First-principles data

We ran HSE on Zr substituting for Hf at the (-111) twin boundary in monoclinic HfO2 (charge 0, one solute atom per 1.32 nm²) (remark: not checked against measurements) and found that its segregation energy from a substitutional site in bulk HfO2 (negative if bound) (most stable site) is -0.10 eV.